Crystal & Theory & Remark & Result \\
\hline
Zr substituting for Mo adjacent to V_Se in free-standing monolayer 2H-MoSe₂ & HSE06 & - & equilibrium charge state at midgap -1 e; most positive stable charge state 0.00 e; lowest stable charge state -2 e \\
Se-site Hf in free-standing 2H-WSe₂ single layer & r²SCAN+rVV10 & - & equilibrium charge state at midgap 0.00 e \\
Hf adatom on free-standing monolayer 2H-WS₂ & dielectric-dependent range-separated hybrid r²SCAN & - & equilibrium charge state at midgap 1 e; most positive stable charge state 2 e; lowest stable charge state -1 e \\
a vacancy of Se beside a vacancy of Se across the layer in free-standing monolayer 1T-PtSe2 & HSE06 & - & equilibrium charge state at midgap 0.00 e; most positive stable charge state 1 e; lowest stable charge state -1 e \\
Mo on Te's site beside a vacancy of Te across the layer in free-standing monolayer 2H-MoTe2 & dielectric-dependent range-separated hybrid r²SCAN & - & equilibrium charge state at midgap 0.00 e; most positive stable charge state 1 e; lowest stable charge state -2 e \\
Re on Mo's site beside an adatom of H in free-standing monolayer 2H-MoS2 & rev-vdW-DF2 & - & equilibrium charge state at midgap 0.00 e \\
an adatom of Ti on free-standing monolayer InSe & dielectric-dependent range-separated hybrid r²SCAN & - & equilibrium charge state at midgap 1 e; most positive stable charge state 2 e; lowest stable charge state -1 e \\
substitutional Br on the Se site in freestanding 1T-ZrSe₂ monolayer & HSE06 & - & equilibrium charge state at midgap 1 e; most positive stable charge state 1 e; lowest stable charge state 0.00 e \\
freestanding 1T-HfSe₂ monolayer with one Cl adatom & rev-vdW-DF2 & - & equilibrium charge state at midgap -1 e \\
Re_Zr in freestanding 1L ZrNCl (β phase) & dielectric-dependent range-separated hybrid r²SCAN & a further charge may be stable; a charge is only barely stable & equilibrium charge state at midgap 1 e; most positive stable charge state 2 e; lowest stable charge state -2 e \\
S replacing one Se atom in an isolated Janus MoSSe monolayer of 2H type & rev-vdW-DF2 & - & equilibrium charge state at midgap 0.00 e \\
O2 on Se's site in free-standing monolayer 1T-SnSe2 & r²SCAN+rVV10 & - & equilibrium charge state at midgap 0.00 e \\